Calculated properties

When Sb on Al's site in Ga7AlAs8 in F-43m (an ordered alloy, with the pure elements as reservoirs) is calculated with HSE06 (remark: not checked against measurements), the midgap formation energy is 2.79 eV, the q minimizing the formation energy E_f(q) at EF = Eg/2 above the VBM is 2 e, the charge-state +2 formation energy (EF at the VB maximum) is 1.30 eV, the charge-state +1 formation energy (EF at the VB maximum) is 2.16 eV and the charge-state 0 formation energy (EF at the VB maximum) is 3.42 eV. We ran rev-vdW-DF2 with HSE06 band edges on silicon incorporated on the arsenic sublattice in tetragonal Al2SbAs in No. 115 (ordered alloy, elemental reference states for all atomic chemical potentials) (remark: not checked against measurements) and found that its midgap formation energy is 1.54 eV and its q minimizing the formation energy E_f(q) at EF = Eg/2 above the VBM is -1 e. When carbon incorporated on the bismuth sublattice in ferroelectric SrBi2Ta2O9 (chemical potentials referenced to the elemental phases) is calculated with r²SCAN with HSE06 band edges (remark: not checked against measurements), the midgap formation energy is 0.93 eV and the q minimizing the formation energy E_f(q) at EF = Eg/2 above the VBM is 1 e. We ran rev-vdW-DF2 with HSE06 band edges on strontium incorporated on the scandium sublattice in cubic Sc2O3 (Wyckoff 8a site with 6 O neighbours, mean distance 2.12 Å, chemical potentials set to the elemental phases) (remark: a lower state may be missing; not checked against measurements) and found that its midgap formation energy is 3.27 eV and its q minimizing the formation energy E_f(q) at EF = Eg/2 above the VBM is -1 e. When silicon incorporated on the bismuth sublattice in rhombohedral Bi2Te3 in No. 166 (chemical potentials referenced to the elemental phases) is calculated with HSE06 (remark: not checked against measurements), the midgap formation energy is 1.23 eV, the q minimizing the formation energy E_f(q) at EF = Eg/2 above the VBM is -1 e, the charge-state +1 formation energy (EF at the VB maximum) is 0.87 eV and the charge-state -1 formation energy (EF at the VB maximum) is 1.66 eV. We ran rev-vdW-DF2 with HSE06 band edges on zirconium incorporated on the aluminum sublattice in cubic Al4Sb3As in No. 215 (ordered alloy, elemental reference states for all atomic chemical potentials) (remark: not checked against measurements) and found that its midgap formation energy is 1.10 eV and its q minimizing the formation energy E_f(q) at EF = Eg/2 above the VBM is 1 e. We ran r²SCAN+rVV10 with HSE06 band edges on interstitial P in galena (PbS) in Fm-3m (with the pure elements as reservoirs) (remark: a lower state may be missing; not checked against measurements) and found that its midgap formation energy is 2.56 eV and its q minimizing the formation energy E_f(q) at EF = Eg/2 above the VBM is -1 e. When iron incorporated on the lithium sublattice in ferroelectric LiTaO3 (best-case growth conditions for incorporation, μ_Fe = 0 eV and μ_Li = -2.4 eV with the elemental standard states as zero) is calculated with r²SCAN with HSE06 band edges (remark: not checked against measurements), the midgap formation energy is -1.23 eV. When bismuth incorporated on the selenium sublattice in B1 PbSe (chemical potentials referenced to the elemental phases) is calculated with HSE06 (remark: not checked against measurements), the midgap formation energy is 2.08 eV, the q minimizing the formation energy E_f(q) at EF = Eg/2 above the VBM is -1 e, the charge-state 0 formation energy (EF at the VB maximum) is 2.29 eV and the charge-state -1 formation energy (EF at the VB maximum) is 2.44 eV. We ran r²SCAN+rVV10 with HSE06 band edges on bromine incorporated on the tellurium sublattice in ZnTe (chemical potentials referenced to the elemental phases) (remark: not checked against measurements) and found that its midgap formation energy is 0.37 eV and its q minimizing the formation energy E_f(q) at EF = Eg/2 above the VBM is 1 e. When Pb on Sc's site in ScAl7N8 in Cm (an ordered alloy, with the pure elements as reservoirs) is calculated with rev-vdW-DF2 with HSE06 band edges (remark: not checked against measurements), the midgap formation energy is 6.12 eV and the q minimizing the formation energy E_f(q) at EF = Eg/2 above the VBM is 1 e. When silver incorporated on the lithium sublattice in ferroelectric LiNbO3 in No. 161 (chemical potentials referenced to the elemental phases) is calculated with r²SCAN with HSE06 band edges (remark: not checked against measurements), the midgap formation energy is 4.21 eV and the q minimizing the formation energy E_f(q) at EF = Eg/2 above the VBM is 0.00 e. We ran HSE06 on tantalum incorporated on the zinc sublattice in ordered inverse spinel Zn2SnO4 in No. 91 (Wyckoff 4a site with 6 O neighbours, mean distance 2.13 Å, chemical potentials set to the elemental phases) (remark: a lower state may be missing; a hybrid suits this metal reservoir poorly; not checked against measurements) and found that its midgap formation energy is -4.92 eV, its q minimizing the formation energy E_f(q) at EF = Eg/2 above the VBM is 3 e, its charge-state +3 formation energy (EF at the VB maximum) is -9.89 eV and its charge-state +2 formation energy (EF at the VB maximum) is -6.79 eV. We ran HSE06 on manganese incorporated on the boron sublattice in c-BP (chemical potentials referenced to the elemental phases) (remark: a hybrid suits this metal reservoir poorly; not checked against measurements) and found that its midgap formation energy is 3.23 eV, its q minimizing the formation energy E_f(q) at EF = Eg/2 above the VBM is 0.00 e, its charge-state +1 formation energy (EF at the VB maximum) is 2.96 eV, its charge-state 0 formation energy (EF at the VB maximum) is 3.23 eV and its charge-state -1 formation energy (EF at the VB maximum) is 4.85 eV. When selenium incorporated on the antimony sublattice in tetragonal GaAlSb2 in No. 115 (ordered alloy, elemental reference states for all atomic chemical potentials) is calculated with HSE06 (remark: not checked against measurements), the midgap formation energy is -0.41 eV, the q minimizing the formation energy E_f(q) at EF = Eg/2 above the VBM is 1 e and the charge-state +1 formation energy (EF at the VB maximum) is -0.96 eV. We ran r²SCAN with HSE06 band edges on Fe on Hf's site in monoclinic HfO2 in P21/c (with the pure elements as reservoirs) (remark: not checked against measurements) and found that its midgap formation energy is 7.05 eV and its q minimizing the formation energy E_f(q) at EF = Eg/2 above the VBM is -1 e. When phosphorus incorporated on the arsenic sublattice in luzonite Ga3AlAs4 (ordered alloy, elemental reference states for all atomic chemical potentials) is calculated with HSE06 (remark: not checked against measurements), the midgap formation energy is -0.13 eV, the q minimizing the formation energy E_f(q) at EF = Eg/2 above the VBM is 0.00 e and the charge-state 0 formation energy (EF at the VB maximum) is -0.13 eV. When scandium incorporated on the magnesium sublattice in tetragonal MgZnSe2 in No. 115 (ordered alloy, elemental reference states for all atomic chemical potentials) is calculated with HSE06 (remark: a lower state may be missing; a hybrid suits this metal reservoir poorly; not checked against measurements), the midgap formation energy is -0.85 eV, the q minimizing the formation energy E_f(q) at EF = Eg/2 above the VBM is 1 e and the charge-state +1 formation energy (EF at the VB maximum) is -2.32 eV. We ran r²SCAN+rVV10 with HSE06 band edges on barium incorporated on the molybdenum sublattice in 3R-MoS2 (chemical potentials referenced to the elemental phases) (remark: not checked against measurements) and found that its midgap formation energy is 5.62 eV and its q minimizing the formation energy E_f(q) at EF = Eg/2 above the VBM is -1 e. When manganese incorporated on the indium sublattice in cubic In3AlAs4 in No. 215 (ordered alloy, elemental reference states for all atomic chemical potentials) is calculated with HSE06 (remark: a hybrid suits this metal reservoir poorly; not checked against measurements), the midgap formation energy is -0.08 eV, the q minimizing the formation energy E_f(q) at EF = Eg/2 above the VBM is -1 e and the charge-state -1 formation energy (EF at the VB maximum) is 0.43 eV. We ran HSE06 on Ba on Zn's site in zinc-blende ZnSe in F-43m (with the pure elements as reservoirs) (remark: not checked against measurements) and found that its midgap formation energy is -0.41 eV, its q minimizing the formation energy E_f(q) at EF = Eg/2 above the VBM is 0.00 e, its charge-state +2 formation energy (EF at the VB maximum) is -0.75 eV, its charge-state +1 formation energy (EF at the VB maximum) is -0.59 eV and its charge-state 0 formation energy (EF at the VB maximum) is -0.41 eV. We ran rev-vdW-DF2 with HSE06 band edges on bromine incorporated on the oxygen sublattice in rhombohedral Pb2ZrTiO6 in No. 160 (at the 9b lattice site, whose 1 titanium and 1 zirconium neighbours lie at a mean distance of 2.05 Å, chemical potentials fixed at their elemental values) (remark: not converged with the cell's size; not checked against measurements) and found that its midgap formation energy is 3.67 eV and its q minimizing the formation energy E_f(q) at EF = Eg/2 above the VBM is 1 e. We ran rev-vdW-DF2 with HSE06 band edges on tellurium incorporated on the selenium sublattice in cubic Zn4SeS3 in No. 215 (ordered alloy, elemental reference states for all atomic chemical potentials) (remark: not checked against measurements) and found that its midgap formation energy is 0.95 eV and its q minimizing the formation energy E_f(q) at EF = Eg/2 above the VBM is 0.00 e. When an interstitial nitrogen atom in rhombohedral Bi2Se3 in No. 166 (chemical potentials referenced to the elemental phases) is calculated with HSE06 (remark: a lower state may be missing; not checked against measurements), the midgap formation energy is 3.27 eV, the q minimizing the formation energy E_f(q) at EF = Eg/2 above the VBM is -1 e, the charge-state +3 formation energy (EF at the VB maximum) is 2.50 eV, the charge-state +2 formation energy (EF at the VB maximum) is 2.61 eV and the charge-state -1 formation energy (EF at the VB maximum) is 3.69 eV. When cobalt incorporated on the yttrium sublattice in Y3Al5O12 garnet (chemical potentials referenced to the elemental phases) is calculated with rev-vdW-DF2 with HSE06 band edges (remark: not checked against measurements), the midgap formation energy is 8.49 eV and the q minimizing the formation energy E_f(q) at EF = Eg/2 above the VBM is -1 e. When an interstitial palladium atom in InSb (chemical potentials referenced to the elemental phases) is calculated with r²SCAN+rVV10 with HSE06 band edges (remark: an unsure finite-size correction; a lower state may be missing; not checked against measurements), the midgap formation energy is 0.45 eV and the q minimizing the formation energy E_f(q) at EF = Eg/2 above the VBM is 0.00 e. When C on Se's site in Ge4SeS3 in P-1 (an ordered alloy, with the pure elements as reservoirs) is calculated with rev-vdW-DF2 with HSE06 band edges (remark: not checked against measurements), the midgap formation energy is 3.17 eV and the q minimizing the formation energy E_f(q) at EF = Eg/2 above the VBM is -2 e. When molybdenum incorporated on the aluminum sublattice in cubic Ga3AlP4 in No. 215 (ordered alloy, elemental reference states for all atomic chemical potentials) is calculated with HSE06 (remark: a hybrid suits this metal reservoir poorly; not checked against measurements), the midgap formation energy is 2.91 eV, the q minimizing the formation energy E_f(q) at EF = Eg/2 above the VBM is 0.00 e, the charge-state +1 formation energy (EF at the VB maximum) is 1.87 eV, the charge-state 0 formation energy (EF at the VB maximum) is 2.91 eV and the charge-state -1 formation energy (EF at the VB maximum) is 4.50 eV. We ran rev-vdW-DF2 with HSE06 band edges on interstitial Mn in 2H-MoTe2 in P63/mmc (with the pure elements as reservoirs) (remark: a lower state may be missing; not checked against measurements) and found that its midgap formation energy is 0.80 eV and its q minimizing the formation energy E_f(q) at EF = Eg/2 above the VBM is 0.00 e. We ran HSE06 on lead incorporated on the aluminum sublattice in monoclinic InAl7N8 in No. 8 (atomically ordered alloy, substitution at the 2a Wyckoff site, 4 neighbouring N atoms, average site–N distance 1.91 Å, atoms exchanged with the pure elements) (remark: not checked against measurements) and found that its midgap formation energy is 5.83 eV, its q minimizing the formation energy E_f(q) at EF = Eg/2 above the VBM is 1 e, its charge-state +1 formation energy (EF at the VB maximum) is 3.56 eV, its charge-state 0 formation energy (EF at the VB maximum) is 6.58 eV and its charge-state -1 formation energy (EF at the VB maximum) is 9.80 eV. When bromine incorporated on the oxygen sublattice in cubic La2O3 in No. 206 (chemical potentials referenced to the elemental phases) is calculated with HSE06 (remark: not checked against measurements), the midgap formation energy is 2.74 eV, the q minimizing the formation energy E_f(q) at EF = Eg/2 above the VBM is 1 e and the charge-state +1 formation energy (EF at the VB maximum) is 0.27 eV. When Bi on Te's site in rhombohedral Sb2Te3 in R-3m (on the 6c site with 3 Sb neighbours at a mean 3.00 Å, with the pure elements as reservoirs) is calculated with rev-vdW-DF2 with HSE06 band edges (remark: an unsure finite-size correction; not checked against measurements), the midgap formation energy is 0.17 eV and the q minimizing the formation energy E_f(q) at EF = Eg/2 above the VBM is -1 e.